Cd2ZnHgTe4 in Pm by mBJ → mh* (harmonic average over directions) 0.301 m0
Mg4Ag3PtSb4 in P-43m by r²SCAN-L → ΔHf -0.33 eV per atom
Ca4SnP in P4/mmm by DFT (r2SCAN) → density ρ 2.781 g cm⁻³, average nearest-neighbor distance ⟨dNN⟩ 3.071 Å, cell parameter a 5.073 Å, length of lattice vector c 7.194 Å, mean distance between the calcium site and the 10 closest atoms 3.398 Å
CsTlLi2Sn2S4 in Cm by hybrid DFT (HSE06) (remark: doubtful: it relaxed to a cell whose proportions differ from the given one's by over 8%) → computed energy band gap 1.97 eV
SrAl2Te4 in I422 by DFT (r2SCAN) → ΔHf -1.01 eV per atom
Cu2MgGeS2Te2 in Fmm2 by hybrid DFT (HSE06) → computed energy band gap 1.09 eV
B-type yttrium(III) oxide, +1.5% strain applied along the [100] axis by hybrid DFT (HSE06) → lowest zone-centre optic mode frequency (negative when imaginary) 92.88 1/cm
InNiVBr6 in P312 by hybrid DFT (HSE06) (remark: not the ground state) → atomic volume 27.3 Å³/atom
ZnRh2 in Fd-3m by HSEsol → DOS within ~0.2 eV of EF 0.576 states/eV per atom
Ag2Cu2Al5In3 in Fmm2 by rev-vdW-DF2 (remark: doubtful: it includes the strain energy of another functional's geometry) → ΔH_mix relative to AgCuIn4 (P4/mmm) and AgCuAl4 (P4/mmm) 57.80 meV atom⁻¹
YLu3Sb2Se2 in Cm by SevenNet-0 (machine-learned potential) → ΔHf -1.41 eV per atom
K2NaLiZn2S4 in C222 by DFT (r2SCAN) → ΔHf -1.22 eV per atom